First-principles data

DFT (LDA) predicts that the monoclinic TeSe5 (100) surface (C2, monoclinic) (5.3 Å slab) has an electron affinity (EA) of 5.6 eV.
DFT-r2SCAN gives a neutral S vacancy (next to 3 In and 1 Sn) in Sn2In3AuS8 (R3m) (28-atom cell, from the pure elements) a defect formation energy of 1.5 eV.
AM05 gives Nb2BGe (P63/mmc) a density of states within about 0.4 eV of the Fermi energy of 0.457 states/eV per atom.
r²SCAN+rVV10 gives Ti_In (site 1 of 2) in monoclinic YScInN3 (C2, monoclinic) (site fraction 1/6) a ΔE_sub of -3.0 eV.
DFT-r2SCAN predicts that the (110) surface of IrRhZnSi (F-43m) (4.2 Å film) has an E_vac − EF of 4.9 eV.
r²SCAN+D3(BJ)-ATM gives O_C (site 2 of 8) in monoclinic Hf3Ta4NbC8 (Cm, monoclinic) (site fraction 1/24) a density of states within about 0.4 eV of the Fermi energy of 0.257 states/eV per atom.
DFT-PBEsol gives N_O (site 2 of 7) in triclinic BaCoP2O7 (P-1, triclinic) (N doping level: 3.57%) a calculated gap between the highest occupied and lowest unoccupied levels of 0.066 eV.
mBEEF predicts that orthorhombic tantalum monoboride (Cmcm, orthorhombic) has a density of states within about 0.4 eV of the Fermi energy of 0.198 states/eV per atom.